First-principles data

At the PBE+D3(BJ) level, HfZrVTe6 (P3m1) (ε_[1-100] = +3%, uniaxial) shows a net magnetic moment of 0.14 μB/atom.
According to DFT-PBE, CoFe (Cmmm) has a net magnetic moment of 2.17 μB/atom. In the lab, CoFe (Pm-3m) shows a saturation moment per atom of 2.4 μB (nearly complete atomic order).
According to DFT-PBEsol, MnFeNi2 (Pmmm) (+0.8% biaxial strain in the (001) plane) (remark: not the ground state) has a net magnetic moment of 1.24 μB/atom.
At the DFT (r2SCAN) level, Co4Al3Si (R3) ((0001)-plane biaxial strain: +1.6%) shows a net magnetic moment of 0.35 μB/atom.
According to DFT-PBEsol, CaMnSi (P4/nmm) has a net magnetic moment of 0.60 μB/atom.
At the DFT (r2SCAN) level, Fe3NiO (Pm-3m) shows a net magnetic moment of 1.62 μB/atom.
At the DFT-PBE level, FeNiO2 (Fd-3m) (remark: not the ground state) shows a net magnetic moment of 1.06 μB/atom.
According to DFT (LDA), HFeSe2 (Pnnm) has a net magnetic moment of 0.17 μB/atom.
At the DFT-PBE level, half-Heusler IrMnSb shows a net magnetic moment of 1.04 μB/atom. Measurements on it find a saturation moment per atom of 1.27 μB (C1_b half-Heusler).
According to LDA (VWN), VSn2S6 (P-3m1) (at 3 GPa) has a net magnetic moment of 0.12 μB/atom.
According to revTPSS, Co3Ni4Ag (P2/m) has a net magnetic moment of 0.99 μB/atom.
At the DFT-PBE level, ScWMn11 (Cm) shows a net magnetic moment of 0.00 μB/atom.